Relaxed structures from a DFT study of Al on Hf's site next to Ta on Hf's site in HfO2 (Pca21)

They can include metastable forms, forms that only their symmetry keeps from distorting, and reference structures, such as a clean host or a free molecule. Many lattices were held, and may come from another functional. Learned potentials proposed many of the starting structures, and made any amorphous part.

A supercell with the defect (1 Al, 46 Hf, 96 O and 1 Ta atoms, charge -1, net moment 1 μB), relaxed in HSE06:
144
Lattice="-5.2461 -10.0602 5.0588 -5.2461 5.0301 -10.1176 5.2461 -5.0301 -10.1176" pbc="T T T"
Hf -0.159 -1.09 -17.789
O -1.393 0.199 -16.494
O -1.421 -4.843 -16.437
O -0.714 -2.166 -15.949
Hf -2.456 -6.204 -15.159
Hf 0.157 -3.833 -15.183
Hf -2.436 -1.165 -15.2
Al -4.906 -8.746 -15.007
O -3.825 -5.204 -13.903
O -1.205 -4.835 -13.905
O -3.829 -0.194 -13.918
O -1.208 0.186 -13.94
O -4.532 -7.868 -13.37
O -1.914 -7.191 -13.358
O -4.542 -2.857 -13.364
O 0.691 -2.845 -13.388
O -1.92 -2.168 -13.391
Hf -0.174 -1.168 -12.65
Hf -2.812 1.179 -12.656
Hf -2.785 -8.874 -12.635
Hf -5.406 -6.209 -12.628
Hf -0.174 -6.202 -12.634
Hf 2.428 -3.875 -12.639
Hf -2.794 -3.845 -12.637
O 3.617 -5.088 -11.524
O -4.03 -10.246 -11.394
O -1.409 -9.876 -11.366
O -4.042 -5.211 -11.37
O 1.128 -5.194 -11.369
O -1.443 -4.847 -11.373
O -4.037 -0.176 -11.385
O -1.42 0.191 -11.398
O -0.721 -2.176 -10.86
O -3.353 2.212 -10.872
O -3.335 -7.883 -10.837
O -5.942 -7.193 -10.816
O -0.726 -7.213 -10.831
O 1.896 -2.865 -10.845
O -3.341 -2.848 -10.841
O -5.954 -2.171 -10.816
Hf -2.438 -11.241 -10.101
Hf -5.062 -8.884 -10.118
Hf 0.176 -8.884 -10.095
Hf -2.454 -6.206 -10.102
Ta 2.809 -6.196 -10.106
Hf -5.087 -3.862 -10.098
Hf 0.155 -3.857 -10.112
Hf -2.454 -1.168 -10.12
Hf -5.081 1.173 -10.115
O 4.101 -4.732 -8.977
O -3.827 -10.242 -8.861
O -3.833 -0.178 -8.852
O -1.211 0.188 -8.868
O -1.195 -9.897 -8.824
O -3.833 -5.216 -8.84
O 1.414 -5.243 -8.842
O -1.211 -4.851 -8.844
O -6.456 -4.848 -8.836
O -6.458 0.205 -8.842
O -1.919 -12.243 -8.295
O -4.53 -7.894 -8.3
O 0.716 -7.888 -8.296
O -7.155 -7.211 -8.31
O -1.91 -7.218 -8.305
O 3.326 -7.132 -8.345
O -4.539 -2.852 -8.304
O 0.719 -2.861 -8.322
O -7.179 -2.17 -8.278
O -1.909 -2.18 -8.33
O -4.532 2.212 -8.341
Hf -2.785 -8.908 -7.57
Hf 2.454 -8.871 -7.582
Hf -5.43 -6.214 -7.571
Hf -0.169 -6.204 -7.578
Hf -2.8 -3.852 -7.577
Hf 2.474 -3.864 -7.628
Hf -5.431 -1.176 -7.576
Hf -0.168 -1.176 -7.6
Hf -2.804 1.185 -7.583
Hf -0.175 -11.3 -7.519
Hf -8.106 -3.848 -7.518
O -4.04 -10.248 -6.335
O 1.213 -10.24 -6.316
O -1.409 -9.94 -6.295
O -4.047 -5.214 -6.314
O 1.22 -5.212 -6.327
O -9.424 -5.091 -6.262
O -6.7 -4.861 -6.311
O -1.417 -4.851 -6.319
O -4.049 -0.171 -6.329
O -1.41 0.183 -6.346
O -3.321 -7.894 -5.777
O 1.915 -7.881 -5.783
O -5.962 -7.202 -5.768
O -0.711 -7.221 -5.784
O 1.932 -2.865 -5.782
O -3.339 -2.849 -5.793
O -5.961 -2.179 -5.778
O -0.706 -2.18 -5.817
O -3.324 2.17 -5.777
O -0.679 -12.393 -5.738
O -8.602 -2.849 -5.715
Hf -5.068 -8.889 -5.064
Hf -2.44 -1.173 -5.056
Hf -2.407 -11.309 -5.033
Hf 0.176 -8.888 -5.043
Hf -7.737 -6.183 -5.039
Hf -2.448 -6.204 -5.044
Hf -5.075 -3.852 -5.043
Hf 0.182 -3.843 -5.05
O -3.827 -10.259 -3.809
O -1.194 -9.88 -3.783
O -3.826 -5.215 -3.782
O -9.071 -5.149 -3.802
O -1.197 -4.866 -3.796
O -6.449 -4.839 -3.783
O -3.835 -0.194 -3.797
O -1.199 0.193 -3.821
O -4.54 -7.893 -3.253
O -1.912 -7.217 -3.252
O -4.542 -2.854 -3.262
O 0.705 -2.856 -3.256
O -1.899 -2.213 -3.322
O -1.929 -12.195 -3.2
O -7.173 -7.187 -3.25
Hf -2.792 -8.904 -2.535
Hf -5.414 -6.205 -2.521
Hf -0.176 -6.208 -2.517
Hf -2.787 -3.836 -2.513
Hf -0.184 -1.145 -2.481
O -4.032 -10.255 -1.264
O -1.417 -9.867 -1.251
O -1.425 -4.869 -1.262
O -4.043 -5.211 -1.248
O -3.352 -2.823 -0.757
O -3.329 -7.887 -0.74
O -5.955 -7.216 -0.732
O -0.74 -2.228 -0.734
Hf -2.45 -11.235 0.016
Hf -5.069 -8.895 -0.005
Hf -2.465 -6.216 0.021
O -3.83 -10.253 1.294
O -3.816 -5.201 1.279
O -4.527 -7.87 1.765
